Simulation summary

MoCa$_{2}$O$_{5}$ (C2), at 9 GPa by PBEsol (remark: without LO-TO splitting) → highest zone-center phonon frequency 822 cm⁻¹
Ca$_{3}$Ba$_{3}$Se$_{5}$S (Cm) by r²SCAN → hole mass (harmonic mean over directions) 0.516 m_e, highest zone-centre vibration of the computed cell 211.6 cm⁻¹, energy of mixing from BaCaS2 and BaCaSe2 in the R-3m structure 3.784 meV/atom
SnCdO$_{3}$ (Cmcm) by PBEsol (remark: doubtful) → static dielectric constant 18.6
Sn$_{2}$PtBaSi (I4mm) by PBEsol → lattice constant a 4.719 Å, lattice constant c 10.68 Å, density 8.354 g/cm³, mean distance to the nearest neighbour 2.710 Å
Al$_{2}$GaLu$_{2}$N$_{5}$ (I$\bar{4}$m2) by PET-OMAD-S+D3(BJ) (machine-learned potential) → shear modulus (Hill average) 53.76 GPa, Young's modulus (Hill average) 145.4 GPa, elastic constant C11 282.9 GPa, elastic constant C12 77.23 GPa, elastic constant C13 140.6 GPa, elastic constant C33 199.3 GPa
Zn$_{2}$GeSiN$_{4}$ (I$\bar{4}$2m) by PET-OMat-S (machine-learned potential) → lowest optical phonon at the zone centre (negative if imaginary) 177.0 cm⁻¹
InAl$_{3}$P$_{2}$Bi$_{2}$ (Cmm2) by PET-MAD-S 1.6 (machine-learned potential) → formation energy -0.21 eV per atom
Mg$_{2}$TeO$_{5}$ (Cmcm) by PBEsol → hole mass (harmonic mean over directions) 2.373 m_e, longitudinal speed of sound in a polycrystal 6.917 km/s
Ba4InGa5Si2 (Imm2) by r²SCAN → formation energy -0.54 eV per atom
MoKLiO$_{4}$ (I$\bar{4}$) by BEEF-vdW → formation energy -2.22 eV per atom
ordered MgTe$_{0.5}$Se$_{0.5}$ (Pmc2$_{1}$) by MS2 → volume 29.7 Å³ per atom
CdAg$_{2}$SiS$_{2}$Se$_{2}$ (Fmm2) by HLE17 (remark: doubtful) → hole mass (harmonic mean over directions) 0.885 m_e
Nb4AgPd (Cmmm) by r2SCAN+SOC → theoretical band gap 0.00 eV
CsMg2Cd2As3 (Pmmm), on the lattice of CsMg2Zn2As3 by HSEsol → theoretical band gap 1.05 eV
Al$_{2}$AgKS$_{4}$ (I$\bar{4}$2m) by HSE06 → bulk modulus 52 GPa
CaSiSeO$_{6}$ (P312), on the lattice of CaGeSeO6 by PBEsol → static dielectric constant 11.2